rhombohedral PdFe [R-3m, No. 166], at 1.5 GPa | DFT (r2SCAN) | mean density of states in a window of roughly ±0.2 eV centred on E_F: 0.811 states/eV per atom | avg. Fermi velocity v_F: 4.121 10⁵ m/s | electron spin polarization in an energy window around E_F: -68.48 % | largest local spin magnetic moment μ_spin: 3.089 μ_B [measured: PdFe (CuAuI type, P4/mmm) at ambient pressure: ordered moment 2.85 μB (for Fe)]